Computed values

Formula & Symmetry & Functional & Density of states within about 0.4 eV of the Fermi level [states/eV per atom] \\
\hline
hexagonal NbTaAl & P6$_{3}$/mmc & MN12-SX & 0.513 \\